RPBE ΔSCF on r2SCAN+rVV10 geometries predicts that an O atom (bonded to C and Ir; one of 3 alike) of intact adsorbed Ir(acac)3 on bare Ir(111) slab (coverage 0.63 per nm²) (remark: not checked against measurements; a charge-transfer final state, so the main line may lie higher) has a core-level O 1s binding-energy shift (relative to O bonded to C and Ir in gaseous Ir(acac)3, after adding the adsorbate-free surface's work function) of 0.36 eV. r2SCAN+rVV10//rev-vdW-DF2 predicts that dmap elimination, SiI3OCH(CH2N(CH3)2)(CH3)* → dmap* + SiI3*, on Ni/Si-terminated NiSi(010) (b < a < c axis convention) (dmap: 1-dimethylamino-2-propoxide) (remark: not checked against measurements; the surface itself rearranges; an adsorbate has partly split) has an energy change of the surface reaction, each species adsorbed on its own of -1.70 eV.